Calculated properties

Q: What does r2SCAN give for Cr3FeIr12 (P4/mmm, No. 123)?
A: The elastic constant (C11) is 505 GPa, the elastic constant (C12) is 215 GPa, the elastic constant (C13) is 209 GPa, the elastic constant (C33) is 504 GPa, the elastic constant (C44) is 246 GPa and the elastic constant (C66) is 255 GPa.